Computed values

r2SCAN+rVV10 run on bare Rh(111), Cl atom (bonded to 3 Rh of the surface) of the adsorbed product of the step SiCl4 → SiCl3* + Cl*, coverage 1.01 per nm² (remark: the product may have lower forms) finished: minimum adsorbate–substrate bond length d(Cl–Rh) = 2.43 Å, d_max(Cl–Rh) to the surface = 2.44 Å, vertical position with respect to the top non-H surface atom prior to adsorption = 1.9 Å